First-principles data

r2SCAN+rVV10 with PBEsol's Born charges and ε∞ run on a (110) superlattice of rutile TiO2 and ZrO2, 1 and 1 cation planes in turn, stress-free, space group Pc, the ideal rutile cell's axes a ≤ b, single domain at 0 K and fixed strain (remark: this method missed its lab check; the cell is polar, so this may be a frozen ferroelectric's response; undoped rutile TiO2 comes out much too soft) finished: permittivity between fields of ±1 MV/cm (normal to the layers) = 51.7, polarization induced by 1 MV/cm (normal to the layers) = 4.49 μC/cm², energy density stored at 1 MV/cm (normal to the layers) = 2.23 J/cm³
scalar-relativistic CCSD(T) run on Ti–Sn pair (neutral atoms, isolated), lowest potential curve found, separated-atom asymptote set to zero (remark: not checked against measurements) finished: interaction energy (0.6 Å apart) = 1041.0 eV, interaction energy (0.7 Å apart) = 600.4 eV, interaction energy (0.8 Å apart) = 369.2 eV, interaction energy (0.9 Å apart) = 238.9 eV, interaction energy (1 Å apart) = 159.9 eV, interaction energy (1.1 Å apart) = 108.2 eV
HSE06 (partly with r2SCAN force constants) + T-matrix and Boltzmann transport run on cubic BAs in F-43m, interstitial Mg, charge +2, no free-carrier scattering, 1e20 defects/cm³ (remark: the same calculation in r2SCAN missed its lab check on dopants that give free carriers; from a small supercell, whose images affect the defect strongly) finished: lattice thermal conductivity at 300 K (with only the defect's force-constant change, as if it had no mass) = 196 W/(m K)
ωB97M-V/C-PCM//B3LYP-D4 run on NH3-mediated Zr–O bond scission in the ZrO2 model cluster Zr(OH)3-OZr(OH)3 in water, 3 added explicit waters, c(etchant) = 1 mol/L, via initial addition of the new group to the metal (remark: this method missed its lab check; the change with temperature is unreliable; the metal has fewer neighbors than in many solids, so may react far more easily than its film; the metal may hold too few waters; ωB97M-V's barriers on metals are below measured ones; forms with a further bridge, which can be much lower, were left out) finished: log10 of the Eyring rate per bond in s⁻¹ (80 °C, 1 mol/L of etchant) = 0.7
PBE0-D3(BJ)//ωB97X-D3(BJ) run on gas-phase dissociative electron attachment e⁻ + Si(NMe2)(OEt) → Si(NMe2)⁻ + OEt (remark: not checked against measurements; a ground state's spin is unsure; a structure keeps a stray imaginary mode) finished: thermochemical threshold energy at 0 K = 4.08 eV
DFT-PBEsol run on Cu in Fm-3m, randomly placed interstitial O atoms, 12.0 per 100 lattice sites finished: root-mean-square displacement of the atoms from their lattice sites = 0.21 Å, largest principal strain against the perfect crystal at equal volume (in any cell, uncertain by up to 2 points) = 1.4 %, mean number of Cu neighbors of an interstitial = 5.9
LAK on r2SCAN geometries run on InGaZnO4 (amorphous, low density, 4.75 g/cm³), O atom (bonded to 3 In; 3.37 Å from the defect) at an O vacancy holding one H (charge +1; as H on metal; the missing O was bonded to 3 In; nearest metals In at 2.0 Å, In at 2.2 Å, In at 2.3 Å, Ga at 3.2 Å and Zn at 3.6 Å) (remark: such values missed their lab check; a learned potential made the glass) finished: quadrupole coupling C_Q of ¹⁷O = 5.19 MHz
optB88-vdW//rev-vdW-DF2 run on elementary step Al(CH3)2Cl* + * → Al(CH3)2* + Cl* on RuAl(100) with Al termination (remark: the same calculation in rev-vdW-DF2 missed its lab check; the top lies below the separated reactants or products) finished: activation barrier from the adsorbed reactant = 0.51 eV, energy of the transition state relative to the gas-phase reactant = -1.28 eV
DFT-r2SCAN run on Cl substituting for Co at the Σ3 (112)[1-10] symmetric tilt grain boundary in fluorite CoSi2, substituting on the most open Co site, one solute atom per 1.04 nm² (remark: not checked against measurements) finished: segregation energy from a substitutional site in bulk CoSi2 (negative if bound) = -0.22 eV
B3LYP-D4/C-PCM run on aqueous-phase hydrolysis of the Al-O linkage by water in the AlF2(H2O)-OAl(OH)2(H2O) cluster representing Al2O3, hydrolysis in pure water, 3 additional explicit water molecules (remark: this method missed its lab check; the metal has fewer neighbors than in many solids, so may react far more easily than its film; the metal may hold too few waters; ωB97M-V's barriers on metals are below measured ones; forms with a further bridge, which can be much lower, were left out) finished: Gibbs energy rise at 25 °C (between the two points that set ωB97M-V's barrier) = 48.8 kJ/mol
DFT-r2SCAN run on amorphous GaZnO_x (Ga/Zn = 2/1), O atom (bonded to 3 Ga at 1.83 to 1.93 Å), sample 2, generated by quenching, no defect introduced (remark: such values missed their lab check; a learned potential made the glass) finished: quadrupole coupling C_Q of ¹⁷O = 3.59 MHz, field-gradient asymmetry η = 0.78
r2SCAN-D4//ωB97X-D3(BJ) run on H + SiH2I2 → HI + SiH2I (abstraction, gas phase) finished: reaction enthalpy at 298 K = -3.3 kJ/mol
DFT-HSE06 run on Si on C's site near the interface of SiO2 on 4H-SiC(11-20), 0.3 Å into the 4H-SiC from interface 2, at a site bonded to 1 O + 3 Si (remark: one site in one model; one charge is only metastable; includes a wider rearrangement of the stack; this method missed its lab check; includes rebonding) finished: mass-weighted displacement ΔQ between the charge states (0/-2) = 17.4 amu^½ Å
r2SCAN+rVV10 run on amorphous SiO2 with 4.1 OH per nm², O atom (in C3H9O3Si; bonded to C and Si; one of 2 alike) of the adsorbed product of the step O-H* + SiPh(OMe)3 → O-Si(OMe)3* + C6H6, coverage 0.69 per nm² (remark: one small patch, and a learned potential made the glass; the surface is metastable, as it has a lower form; the product may have lower forms) finished: bond length O-C = 1.43 Å, bond length O-Si = 1.61 Å, height above the adsorbate-free surface's top heavy atom = 1.4 Å
HSE06 on r2SCAN+rVV10 geometries run on rock-salt Al0.67Sc0.33N with 6.25% Ge substitution and 2.08% compensating cation vacancies (both per cation site), zero pressure, one Al28Sc16Ge3N48 SQS (remark: this method missed its lab check) finished: calculated band gap (counting any defect levels) = 2.6 eV
transition-state theory on rev-vdW-DF2//r2SCAN+rVV10 run on a-Al2O3 with an OH site density of 7.2 sites/nm², butanal adsorbed, 1.11 nm² periodic slab model (remark: not checked against measurements; includes a surface proton's move; one patch of a glass that a learned potential made; the slab has a lower form) finished: Arrhenius activation energy of molecular desorption (250 °C) = 0.91 eV, log10 of the rate constant of molecular desorption in s⁻¹ (150 °C) = 7.2, log10 of the rate constant of molecular desorption in s⁻¹ (250 °C) = 9.2, log10 of the rate constant of molecular desorption in s⁻¹ (350 °C) = 10.6, log10 of the rate constant of molecular desorption in s⁻¹ (450 °C) = 11.6
r2SCAN+rVV10 run on one Ir atom on free-standing graphene with a single C vacancy, where it lands (remark: this method missed its lab check) finished: distance from the sheet's mid-plane = 1.29 Å
DD-PBE0 on HSE06 geometries run on monoclinic HfO2, Al–vacancy defect pair (Al_Hf–V_O), charge 0, spin 1/2, on the O site with 3 Hf at a mean 2.08 Å, about C1 symmetry, nucleus: Al with 5 O at 1.84 to 2.05 Å, part of the defect, 4.31 Å from the atom with the most spin finished: quadrupole coupling eQVzz/h of ²⁷Al = 8.81 MHz, net spin on the atom (in its Voronoi cell) = 0.067 electrons
r2SCAN molecular dynamics run on single-layer MoS2, one impact of a neutral 25 eV Ar atom, incident along the normal, aimed at a point 0.1 Å from the highest Mo atom, on a line that passes 1.77 Å from S at the top and 1.80 Å from S at the top, slab at 0 K, depths below the host's highest atom, negative above it (remark: one trajectory, not a mean) finished: kinetic energy of the slab (at 1.2 fs) = 0.00 eV, kinetic energy of the slab (at 7.1 fs) = 0.00 eV, kinetic energy of the slab (at 13.1 fs) = 0.01 eV, kinetic energy of the slab (at 19.4 fs) = 0.22 eV, kinetic energy of the slab (at 27 fs) = 2.17 eV, kinetic energy of the slab (at 38.4 fs) = 6.95 eV
PBEsol on HSE06 geometries run on HfZrO4 in Pc, C on O's site next to a vacancy of O, polar orthorhombic phase, Hf and Zr in alternate (001) planes, charge +3, spin 1/2, on the O site with 1 Hf and 2 Zr at a mean 2.11 Å and the O site with 2 Hf and 1 Zr at a mean 2.11 Å, about C1 symmetry, nucleus: Zr with 7 O at 2.09 to 2.29 Å, 3.18 Å from the atom with the most spin finished: quadrupole coupling eQVzz/h of ⁹¹Zr = 23.0 MHz, net spin on the atom (in its Voronoi cell) = 0.013 electrons
scalar-relativistic CCSD(T) run on an isolated pair of neutral S and Pb atoms, lowest electronic state found, relative to the separate atoms (remark: not checked against measurements) finished: interaction energy (0.9 Å apart) = 243.4 eV
DFT-PBEsol run on AlN, layered hexagonal, buckling suppressed by constraint, cation-site dopants Mg (25%) and Ta (12.5%), wz (0001) in-plane lattice, ε_∥ = -1%, 1 SQS, Al30Mg12Ta6N48 (remark: not checked against measurements) finished: energy relative to the wurtzite film = 264.3 meV per formula unit
LC-ωPBE-D3(BJ)/SMD//B3LYP-D4 run on aqueous reaction GeH3-OH + HF2⁻ (Ge–O bond scission), 3 additional explicit water molecules, 1 M etchant, associative mechanism (remark: this method missed its lab check; rough, as its top isn't a saddle) finished: Gibbs energy barrier at 25 °C (largest rise from the reactants or any minimum reached first) = 56.3 kJ/mol, log10 of the Eyring rate per bond in s⁻¹ (25 °C, 1 mol/L of etchant) = 2.9
r2SCAN+rVV10 on r2SCAN geometries run on amorphous SiO2 with one added Co atom, charge state +1, E_F at midgap, averaged over the lowest-energy site of each cell (remark: not checked against measurements; a learned potential made the glass) finished: solution energy (against bulk Co) = 2.49 eV, solution energy (against a free Co atom) = -2.40 eV